First-principles data

Compound, Space group, Case, Functional, Remark, Result
V₂CSi, Pmmn, at 3 GPa, r²SCAN+SOC, -, volume per atom 12 Å³/atom
VSnSe2S2, P3m1, -, DFT-LDA, -, net magnetic moment μ 0.2 Bohr magnetons per atom
Nb₂TiC₃, P3̄m1, -, revPBE, -, D(E) averaged from about 0.2 eV below to about 0.2 eV above E_F 0.343 states/eV per atom
InGaAlP₃, Imm2, -, MACE-MPA-0 (machine-learned potential), without LO-TO splitting, maximum zone-center phonon frequency (no LO-TO splitting) 411 cm⁻¹
NdAlO₃, R3̄c, -, PET-OMat-S (machine-learned potential), -, stiffness matrix element C44 112.8 GPa; polycrystalline Poisson's ratio ν (Hill average) 0.237; longitudinal acoustic velocity (polycrystalline average) 7.172 km s⁻¹; polycrystalline transverse sound velocity 4.211 km s⁻¹; Debye temperature from elastic constants 627.6 K
MgZn2S2Se, P3m1, -, GGA-PBE, -, calculated band gap 1.7 eV
GaY₂N₃, P3m1, -, PET-OMAD-S (machine-learned potential), -, shear modulus (VRH average) 31.53 GPa; Young's modulus (Voigt–Reuss–Hill average) 87.09 GPa; stiffness matrix element C11 166.4 GPa; stiffness matrix element C12 117.1 GPa; stiffness matrix element C13 103.3 GPa; stiffness matrix element C33 134.8 GPa
MoOs2Al, Fm-3m, -, GGA-PBEsol, -, K_0 302 GPa
ordered Hf₀.₂Zr₀.₈O₂, I4/m, -, GGA-PBE, doubtful, orientationally averaged effective hole mass (harmonic average) 0.715 m_e
CoCu, R3̄m, -, WC, -, ΔE_f 0.1 eV atom⁻¹
ordered In₀.₂Ga₀.₂Al₀.₆P, Imm2, (010) plane strained biaxially by +2.4%, GGA-PBEsol, -, "calculated direct gap E_g,dir 1.140 eV"
ordered Ba₀.₅Ca₀.₅Mg₂As₂, P2/m, (001) plane strained biaxially by -2.4%, GGA-PBEsol, doubtful, static k value 16